ordered In0.25Ga0.5Al0.25P (P-4m2), biaxially strained by +1% in the (001) plane / DFT-PBEsol / energy difference ΔE with respect to the unstrained lattice: 1.446 meV atom⁻¹ / average of the two in-plane principal stresses (tension taken as positive): 1.175 GPa
GeSi7 (P3m1), -1.5% biaxial strain in the (10-10) plane, other dimensions held / OFR2 / energy difference ΔE with respect to the unstrained lattice: 7.275 meV atom⁻¹ / average of the two in-plane principal stresses (tension taken as positive): -3.760 GPa
B1 CaO, +1.6% strain along [110], no Poisson relaxation / DFT (LDA) / energy difference ΔE with respect to the unstrained lattice: 2.439 meV atom⁻¹ / σ_uniaxial (tensile > 0): 3.694 GPa
Ga2Al3N5 (R3m), -1.2% biaxial strain in the (0001) plane / PET-OMAD-S (machine-learned potential) / energy difference ΔE with respect to the unstrained lattice: 4.366 meV atom⁻¹ / average of the two in-plane principal stresses (tension taken as positive): -5.519 GPa
ordered Si0.5Ge0.5 (P-6m2), +1% equibiaxial strain in (0001), other strain components zero / DFT (r2SCAN) / energy difference ΔE with respect to the unstrained lattice: 2.729 meV atom⁻¹ / average of the two in-plane principal stresses (tension taken as positive): 2.152 GPa
ordered Sn0.4Ge0.6S0.4Se0.6 (R3m), -0.75% [0001] uniaxial strain / r2SCAN+rVV10 / energy difference ΔE with respect to the unstrained lattice: 0.095 meV atom⁻¹ / σ_uniaxial (tensile > 0): -0.173 GPa
ordered TiPdGe0.5Si0.5 (R3m), biaxially strained by +2.4% in the (0001) plane / DFT (r2SCAN) / energy difference ΔE with respect to the unstrained lattice: 16.84 meV atom⁻¹ / average of the two in-plane principal stresses (tension taken as positive): 6.429 GPa
ZnN6 (P21/c), -0.75% uniaxial strain along [010] / rVV10 / energy difference ΔE with respect to the unstrained lattice: 0.070 meV atom⁻¹ / σ_uniaxial (tensile > 0): -0.226 GPa
lithium platinum hydride Li2PtH6 (Fm-3m), biaxially strained by +1.2% in the (001) plane / CHGNet 0.3.0 (machine-learned potential) / energy difference ΔE with respect to the unstrained lattice: 0.127 meV atom⁻¹ / average of the two in-plane principal stresses (tension taken as positive): 0.201 GPa
beryllium oxide BeO (P42/mnm), biaxially strained by +4.5% in the (110) plane / AM05 / energy difference ΔE with respect to the unstrained lattice: 37.91 meV atom⁻¹ / average of the two in-plane principal stresses (tension taken as positive): 18.43 GPa
intermetallic TaMo5 (Cmmm), biaxially strained by +2% in the (001) plane / r2SCAN+SOC (remark: doubtful) / energy difference ΔE with respect to the unstrained lattice: 16.27 meV atom⁻¹
YRu2GeSi (I4mm), biaxially strained by +1% in the (001) plane / DFT-PBEsol / energy difference ΔE with respect to the unstrained lattice: 2.617 meV atom⁻¹ / average of the two in-plane principal stresses (tension taken as positive): 2.625 GPa
Mg3ZnO4 (P-6m2), +3% uniaxial strain along [11-20] / DFT (r2SCAN) / energy difference ΔE with respect to the unstrained lattice: 2.886 meV atom⁻¹ / σ_uniaxial (tensile > 0): 2.764 GPa
CaMg3Se4 (Cm), -3.6% uniaxial strain along [010] / DFT (r2SCAN) / energy difference ΔE with respect to the unstrained lattice: 4.850 meV atom⁻¹ / σ_uniaxial (tensile > 0): -1.555 GPa
indium zirconium fluoride In2ZrF6 (P-3m1), biaxially strained by -2.4% in the (0001) plane / r2SCAN+rVV10 / energy difference ΔE with respect to the unstrained lattice: 3.053 meV atom⁻¹ / average of the two in-plane principal stresses (tension taken as positive): -1.162 GPa
ordered BaHf0.5Zr0.5O3 (Fm-3m), biaxially strained by -1% in the (001) plane / BEEF-vdW / energy difference ΔE with respect to the unstrained lattice: 3.468 meV atom⁻¹ / average of the two in-plane principal stresses (tension taken as positive): -3.521 GPa
wurtzite AlN (P63mc), +1% [0001] uniaxial strain / DFT (LDA) / energy difference ΔE with respect to the unstrained lattice: 1.080 meV atom⁻¹ / σ_uniaxial (tensile > 0): 3.433 GPa
W2MoGeC4 (P3m1), biaxially strained by +1% in the (11-20) plane / PET-OMat-S (machine-learned potential) / energy difference ΔE with respect to the unstrained lattice: 2.319 meV atom⁻¹ / average of the two in-plane principal stresses (tension taken as positive): 3.023 GPa
ordered BeSe0.5Te0.5 (I-42d), biaxially strained by +2.25% in the (100) plane / MACE-MPA-0+D3(BJ) (machine-learned potential) / energy difference ΔE with respect to the unstrained lattice: 6.955 meV atom⁻¹ / average of the two in-plane principal stresses (tension taken as positive): 2.467 GPa
Na3Li3TePo2 (Imm2), +1.5% [001] uniaxial strain / DFT (r2SCAN) / energy difference ΔE with respect to the unstrained lattice: 0.605 meV atom⁻¹ / σ_uniaxial (tensile > 0): 0.444 GPa
lithium niobite (LiNbO2), -3% strain along [11-20], no Poisson relaxation / PET-OMat-S+D3(BJ) (machine-learned potential) / energy difference ΔE with respect to the unstrained lattice: 12.43 meV atom⁻¹ / σ_uniaxial (tensile > 0): -14.22 GPa
ordered In0.75Ga0.25P0.75As0.25 (Cm), biaxially strained by +1.2% in the (001) plane / DFT (LDA) / energy difference ΔE with respect to the unstrained lattice: 2.510 meV atom⁻¹ / average of the two in-plane principal stresses (tension taken as positive): 1.389 GPa
Al6As5Sb (P3m1), biaxially strained by +3% in the (0001) plane / PET-OMat-S+D3(BJ) (machine-learned potential) / energy difference ΔE with respect to the unstrained lattice: 18.78 meV atom⁻¹ / average of the two in-plane principal stresses (tension taken as positive): 4.032 GPa
ordered W0.25Mo0.75Te2 (Imm2), +3% equibiaxial strain in (010), other strain components zero / r2SCAN+rVV10 / energy difference ΔE with respect to the unstrained lattice: 22.12 meV atom⁻¹ / average of the two in-plane principal stresses (tension taken as positive): 4.343 GPa
intermetallic Hf2ZrIr6Pt3 (C2/m), biaxially strained by +1.5% in the (001) plane / PET-OMat-S (machine-learned potential) / energy difference ΔE with respect to the unstrained lattice: 11.75 meV atom⁻¹ / average of the two in-plane principal stresses (tension taken as positive): 7.692 GPa
ordered ZnS0.4Se0.2Te0.4 (R3m), +0.5% [1-100] uniaxial strain / Stillinger-Weber (force field) / energy difference ΔE with respect to the unstrained lattice: 0.226 meV atom⁻¹ / σ_uniaxial (tensile > 0): 0.595 GPa
K2YO6I (Fm-3m), biaxially strained by +1% in the (001) plane / MACE-MPA-0 (machine-learned potential) / energy difference ΔE with respect to the unstrained lattice: 2.246 meV atom⁻¹ / average of the two in-plane principal stresses (tension taken as positive): 2.399 GPa
ordered In0.6Al0.4P0.8Sb0.2 (Imm2), +0.8% [100] uniaxial strain / SevenNet-0 (machine-learned potential) / energy difference ΔE with respect to the unstrained lattice: 0.361 meV atom⁻¹ / σ_uniaxial (tensile > 0): 0.562 GPa
InGa2Te2Se (Cm), biaxially strained by +1.5% in the (001) plane / rVV10 / energy difference ΔE with respect to the unstrained lattice: 2.473 meV atom⁻¹ / average of the two in-plane principal stresses (tension taken as positive): 0.803 GPa
Cs2HfCl4Br2 (C2/m), +2% biaxial strain in the (100) plane / DFT (r2SCAN) / energy difference ΔE with respect to the unstrained lattice: 1.794 meV atom⁻¹ / average of the two in-plane principal stresses (tension taken as positive): 0.398 GPa
calcium cadmium copper arsenide Ca3Cd2Cu2As4 (P-3m1), -2.25% equibiaxial strain in (11-20), other strain components zero / DFT (r2SCAN) / energy difference ΔE with respect to the unstrained lattice: 10.65 meV atom⁻¹ / average of the two in-plane principal stresses (tension taken as positive): -3.680 GPa
Mg2CdHgZn2Te6 (P2), biaxially strained by +1.2% in the (001) plane / DFT-PBEsol / energy difference ΔE with respect to the unstrained lattice: 2.016 meV atom⁻¹ / average of the two in-plane principal stresses (tension taken as positive): 0.938 GPa